According to r2SCAN+rVV10, anti-CdI2-type Ti2O (P-3m1) has a net magnetization of 0.00 Bohr magnetons per atom.

As measured, ScAlO3 (perovskite, Pnma) has a shear modulus of 140 GPa (isotropic aggregate value). At the r²SCAN level, ScAlO3 (R-3) shows a shear modulus of elasticity of 106 GPa and an E of 274 GPa.